First-principles data

formula & space group & system & functional & formation energy E_f of the most favorable Be–Ge swap defect [eV] \\
\hline
Ag2BeGeS4 & I-42m & elements: Be and Ge & HSE06 & 1.11 \\